Computed values

Task: estimate the RPBE on rescaled rev-vdW-DF2 geometries result for one aluminum atom incorporated on the silicon sublattice of TiSi at 0.7 Å below the Si/Ti-terminated (210) face (axes b < c < a) (remark: the same calculation in rev-vdW-DF2 missed its lab check on pure metals).
Answer: substitutional energy of Al at the Si site (μ_Al and μ_Si from the pure solids) 1.00 eV and segregation energy relative to the equivalent site 5.0 Å below the surface (negative if this site is favored) 0.11 eV

Q: What does r²SCAN+rVV10 on rescaled rev-vdW-DF2 geometries give for Mn-doped Ir(111) (one substitutional dopant, site 2.2 Å below the surface) (remark: the same calculation in rev-vdW-DF2 missed its lab check on pure metals)?
A: The energy of substituting a free manganese atom for iridium, with the removed atom going to solid iridium is -4.76 eV and the segregation energy relative to the equivalent site 4.4 Å below the surface (negative if this site is favored) is -0.42 eV.

Task: estimate the rev-vdW-DF2 result for I in place of one Al atom in the top plane of the Al-terminated RuAl(100) surface (remark: this method missed its lab check on pure metals; metastable, as the impurity lies lower away from the site).
Answer: E_sub (I from HI(g) − ½H₂(g), Al to Al(s)) 1.02 eV and segregation energy relative to the equivalent site 5.8 Å below the surface (negative if this site is favored) -2.03 eV

Task: estimate the RPBE on rescaled rev-vdW-DF2 geometries result for In-substituted NiSi₂(111) (Si-terminated, one Si → In, site depth 3.0 Å) (remark: the same calculation in rev-vdW-DF2 missed its lab check on pure metals).
Answer: reaction energy of In-for-Si substitution by InH₃ gas, with 3/2 H₂(g) and solid Si as by-products -0.80 eV and segregation energy relative to the equivalent site 4.6 Å below the surface (negative if this site is favored) -0.06 eV

Task: estimate the RPBE on rescaled rev-vdW-DF2 geometries result for N-doped W(110) (one substitutional dopant, site 2.2 Å below the surface) (off-site relaxation of N) (remark: the same calculation in rev-vdW-DF2 missed its lab check on pure metals).
Answer: reaction energy of N-for-W substitution by NH₃ gas, with 3/2 H₂(g) and solid W as by-products 3.01 eV and segregation energy relative to the equivalent site 4.4 Å below the surface (negative if this site is favored) -0.30 eV

Q: What does r2SCAN give for Si on Cu's site in amorphous Cu50Ta50 (mean over sites) (remark: not checked against measurements; a learned potential made the glass; only 2 sites gave a value)?
A: The substitution energy relative to bulk Si and bulk Cu is -1.14 eV.

Task: estimate the rev-vdW-DF2 result for N-doped Ta(110) (one substitutional dopant, site 4.6 Å below the surface) (off-site relaxation of N) (remark: this method missed its lab check on pure metals).
Answer: reaction energy of N-for-Ta substitution by NH₃ gas, with 3/2 H₂(g) and solid Ta as by-products 0.66 eV

Task: estimate the r²SCAN+rVV10 on rescaled rev-vdW-DF2 geometries result for one nitrogen atom replacing a host atom 4.0 Å beneath the (0001) face of ferromagnetic cobalt (off-site relaxation of N) (remark: the same calculation in rev-vdW-DF2 missed its lab check on pure metals).
Answer: substitution energy of N for Co (N referenced to gas-phase NH₃ minus 3/2 H₂, Co to ferromagnetic bulk Co) 3.12 eV